When aqueous Si–N hydrolysis (cluster: Si(CH3)3-NHSiH3, model for: SiCN, reagent: H2O, assisting species: NH3) (3 extra explicit H2O, [etchant] = 1 M, associative pathway) is calculated with LC-ωPBE-D3(BJ)/SMD//B3LYP-D4 (remark: this method missed its lab check; the change with temperature is unreliable; ωB97M-V's Si-N barriers are far below those from measured etch rates), the log10 of the Eyring rate per bond in s⁻¹ (80 °C, 1 mol/L of etchant) is -5.9.

When Fe_Hf in zircon-type hafnium silicate (charge +1, spin 7/2, about C1 symmetry, nucleus: O with 1 Si at 1.66 Å and 1 Hf at 2.13 Å, 2.82 Å from the atom with the most spin) is calculated with PBEsol on HSE06 geometries (remark: not a gapped ground state in this method), the isotropic ¹⁷O hyperfine coupling a is -3.38 MHz, the axial ¹⁷O hyperfine coupling b (A∥ = a + 2b) is -11.1 MHz, the quadrupole coupling eQVzz/h of ¹⁷O is -6.78 MHz and the net spin on the atom (in its Voronoi cell) is 0.496 electrons.

We ran rev-vdW-DF2 on the band of the O-H stretch of weakly hydrogen-bonded OH bonded to Hf (one mode per cell) at the reacting site after the step O-Hf(C5H5)(NMe2)(OH)* + H2O → O-Hf(C5H5)(OH)2* + HNMe2 (earlier: HfCp(NMe2)3 binds at O-H and loses NMe2 as HNMe2, then H2O replaces the grafted group's NMe2 with OH, releasing HNMe2) on (101)-oriented alpha-cristobalite SiO2 with 4.9 Q3 Si-OH surface sites per nm² (simulation cell of 1.6 nm²) (remark: not checked against measurements; the product may have lower forms) and found that its infrared intensity (per cell, field normal to the surface) is 21 km/mol.

When Sb_Ga in beta-gallium(III) oxide (charge +1, spin 1/2, on the Ga site with 6 O at a mean 2.00 Å, about Cs symmetry, nucleus: O with 3 Ga at 1.89 to 2.15 Å and 1 Sb at 2.09 Å, 2.09 Å from the atom with the most spin) is calculated with PBEsol on HSE06 geometries (remark: this charge is never the stable one), the isotropic ¹⁷O hyperfine coupling a is -73.1 MHz, the axial ¹⁷O hyperfine coupling b (A∥ = a + 2b) is -10.9 MHz and the net spin on the atom (in its Voronoi cell) is 0.073 electrons.

When a surface Zr atom (bonded to 6 O, and to N of the adsorbate; 1.5 Å below the adsorbate-free surface's top heavy atom) beside the adsorbed product of the step O-Zr(NMe2)3* → O-Zr(NMe2)(NMeCH2)* + HNMe2 (earlier: Zr(NMe2)4 binds at O-H and loses NMe2 as HNMe2) on hydroxylated m-ZrO2(-111) slab with 4.5 bridge-bonded OH per nm² of surface (surface coverage 0.75 nm⁻²) is calculated with r²SCAN on r²SCAN+rVV10 geometries (remark: the product may have lower forms), the Bader charge of Zr (ground state) is 2.63 e and the Bader charge of Zr (with the core hole, counting its charge) is 2.66 e.

We ran r2SCAN meta-GGA on (111) cleavage with Ga replacing Ir atoms at the fracture plane in Ir (iridium) in Fm-3m, #225 (gallium sheet concentration 3.91/nm², equivalent to 1 in every 4 primitive planar cells, neutral supercell, split at an interlayer distance of 2.22 Å and then relaxed, Ga on the exposed face) and found that its Bader charge of Ga is 0.73 e, its shortest Ga-Ir distance is 2.73 Å and its height of Ga above the outermost host atom is 0.26 Å.

We ran optB88-vdW//rev-vdW-DF2 on the surface species SiClN(C(CH3)(NCH3))(CH3) on mixed-terminated (Co/Si) CoSi2(110) (remark: the same calculation in rev-vdW-DF2 missed its lab check) and found that its formation energy (against CH4(g), NH3(g), SiH4(g), HCl(g) and H2(g)) is 1.31 eV.

We ran HSE06 hybrid DFT on Ti on Hf's site next to interstitial H in HfO2 in Pca21 (charge +2, spin 1/2, about C1 symmetry, nucleus: O with 3 Hf at 2.01 to 2.20 Å, 4.97 Å from the atom with the most spin) (remark: the electron may be partly the host's own) and found that its net p spin on the atom (in its PAW sphere) is 0.016 electrons.

When RhF on Zn-precovered Rh(111) (11.9 Zn/nm²) (A = 1.01 nm²) is calculated with RPBE//rev-vdW-DF2 (remark: the same calculation in rev-vdW-DF2 missed its lab check on clean surfaces), the formation energy (against Rh(s), HF(g) and H2(g)) is -0.24 eV and the change in adsorption energy from the clean surface (positive if weaker) is -1.25 eV.

We ran r²SCAN molecular dynamics on one impact of a neutral 50 eV Ar atom on β-Si3N4(0001) slab functionalized with 6.0 NH2 and 6.0 NH per square nanometre, onto which 5.3 HCl per square nanometre were added (normal incidence, aimed 0.1 Å from the highest Si atom, on a line passing 1.22 Å from an H 4.1 Å above the top and 0.33 Å from an H 3.1 Å above the top, slab at 0 K) (remark: not checked against measurements; one trajectory, not a mean) and found that its exit angle of the NH3 (from the loose NH4) ejected from the front (from the normal) is 8 degrees.

When an O atom (bonded to 4 In at 2.07 to 2.28 Å) in In-Ga-O in the amorphous phase (In:Ga at. ratio 1:1) (defect-free, melt-quenched sample 7) is calculated with r2SCAN meta-GGA (remark: such values missed their lab check; a learned potential made the glass), the quadrupole coupling C_Q of ¹⁷O is -2.79 MHz and the field-gradient asymmetry η is 0.40.

When substitutionally Si-doped MgZnO2 (Pmc21, 12.5% of Mg sites, 2.6×10²¹ cm⁻³) (periodically doped ordered alloy, neutral impurities, r2SCAN cell parameters from before doping, excluding SOC) is calculated with TASK on r²SCAN geometries (remark: the same calculation in HSE06 missed its lab check; the Fermi level is uncertain), the Fermi level above the valence band edge is 5.389 eV and the rise of the absorption edge is 1.652 eV.

We ran LAK on r²SCAN geometries on an In atom (bonded to 5 O; 2.67 Å from the defect) at interstitial H (charge -1; as a hydroxyl; nearest metals Zn at 2.5 Å, Zn at 2.6 Å, Zn at 2.6 Å, In at 2.7 Å and In at 2.8 Å) in In-Zn-O in the amorphous phase (In:Zn at. ratio 2:1) (remark: such values missed their lab check, which had only other elements; a learned potential made the glass; it may ionize in a larger cell; metals trap two of the electrons, and in HSE06 such forms are almost never as stable as charge +1) and found that its quadrupole coupling C_Q of ¹¹⁵In is -123 MHz.

When a freestanding 0.77-nm-thick (0001)-oriented thin film of Al3Ir in P63/mmc, #194 (6-atomic-layer slab, Al-terminated on both sides, unrelaxed spacing of 1.32 Å to the subsurface Al/Ir layer, T = 300 K, transport along [11-20]) is calculated with PBEsol + non-self-consistent spin-orbit coupling on rescaled r²SCAN geometries (remark: not checked against measurements; run without spin, though it may be magnetic), the ballistic conductance per width (Fermi level shifted by -0.2 eV) is 3.71 G₀/nm, the ballistic conductance per width (Fermi level shifted by -0.1 eV) is 4.65 G₀/nm, the ballistic conductance per width (Fermi level shifted by +0.1 eV) is 7.19 G₀/nm and the ballistic conductance per width (Fermi level shifted by +0.2 eV) is 6.53 G₀/nm.

When a Zn atom (bonded to 4 O at 1.91 to 2.09 Å) (the higher in coupling of 2 such) in Ga-Zn-O in the amorphous phase (Ga:Zn at. ratio 2:1) (defect-free, melt-quenched sample 3) is calculated with r2SCAN meta-GGA (remark: such values missed their lab check; a learned potential made the glass), the quadrupole coupling C_Q of ⁶⁷Zn is 24.9 MHz and the field-gradient asymmetry η is 0.58.

When In migration by the vacancy mechanism in TaSi2 in P6222 (on Si's site, paired with a vacancy of Si) is calculated with PBEsol on r²SCAN geometries (remark: not checked against measurements; activation energies built on it missed their lab check), the migration barrier (within the (001) plane) is 0.98 eV, the upper bound on the migration barrier (in all three dimensions) is 1.02 eV and the top of the highest hop in which the guest moves (above the lowest guest-vacancy pair) is 0.72 eV.

We ran HSE06 hybrid DFT on H interstitial in amorphous In-Si-O (In:Si = 14:1) (3-site average, 1 In around the site) (remark: a learned potential made the glass; probably too shallow; leaves out levels buried in the valence band) and found that its filled Kohn-Sham level of H relative to the conduction band minimum (charge -1) is -1.46 eV.

We ran r²SCAN+rVV10 on the reaction CCTBA → CO* + C11H10Co2O5* (dissociative adsorption) on unpassivated TiN(100) surface (surface supercell of 1.16 nm²) (remark: not checked against measurements) and found that its reaction energy (from the separated reactants to the product) is -2.75 eV and its reaction energy (from the separated reactants to the product, at the best site found) is -3.11 eV.

We ran rev-vdW-DF2//r²SCAN+rVV10 on ZrCl4 adsorbed on zinc-blende ZnS(110), with one H2S for each top Zn, a third of them split into SH and H (coverage 0.82 per nm², reacted: its Zr on 2 S, 1 of its Cl on 1 Zn, H2S came loose from the slab, and in the surface 1 S-Zn and 1 S-H bonds opened and 1 S-H bond formed) (remark: not checked against measurements; other products may be lower) and found that its reactive adsorption energy from the gas (negative if exothermic) is -0.98 eV.

We ran r²SCAN+rVV10//rev-vdW-DF2 on MoCl4(ads) → MoCl3(ads) + Cl(ads) on tetragonal MoSi2(112) (Si termination, Si precoverage 16.9 nm⁻²) (A = 1.24 nm²) (remark: the same calculation in rev-vdW-DF2 missed its lab check on clean surfaces' barriers; the layer has a lower arrangement that the search missed; the surface itself rearranges; counts from the reactant's rearranged layer; the barrier may be too low, as DFT didn't follow the whole path; the clean surface's value is doubtful) and found that its energy of the transition state less that on the clean surface, both relative to the gas is -0.05 eV.

When diffusion of the N self-interstitial along the (10-13) twin boundary in WC-type TaN is calculated with DFT (PBEsol) (remark: not checked against measurements), the migration barrier (along [1-210]) is 1.13 eV, the migration barrier (along [30-3-2]) is 4.53 eV, the migration barrier in the easiest direction minus the bulk's is -1.09 eV and the migration barrier in the easiest direction minus the bulk's, plus the segregation energy is -5.51 eV.

We ran RPBE on r²SCAN+rVV10 geometries on a ferroelectric o-phase (Pca21) ZrO2 (001) layer between two grounded N-terminated ZrN (111) contacts (8 cation planes thick, rock-salt ZrN strained to fit the film, single domain, polarization counted from cubic fluorite) (remark: the same calculation in r2SCAN+rVV10 missed its lab check; the electrode is strained by up to 6.2%; an electrode reconstructed; an interface reacted; includes any change in the interface's bonding) and found that its change in the electron barrier on polarization switching (pointing away from the electrode minus toward it) is 0.58 eV.

We ran r2SCAN meta-GGA on O_i–W_In in InGaZnO4 (IGZO) in P2/m, #10 (cation-ordered model, 6-fold O-coordinated In site, mean neighbour distance 2.19 Å, spin moment 1 μB at charge +2 and 0 μB at charge +1, higher-energy local minimum at charge +1) (remark: one charge is never the lowest (negative U); from an extrapolated curve; such values missed their lab check) and found that its relaxation energy (charge +2, from the geometry of charge +1) is 1.09 eV and its Huang Rhys factor (charge +2, from the geometry of charge +1) is 46.

We ran r²SCAN+rVV10//rev-vdW-DF2 on the reaction Al(EtCp)I2* → Al(EtCp)I* + I* on Al-terminated Ni2Al3(10-11) (remark: the same calculation in rev-vdW-DF2 missed its lab check; an adsorbate's ring lies on the surface, and has nearly left its metal) and found that its activation barrier from the adsorbed reactant is 0.06 eV.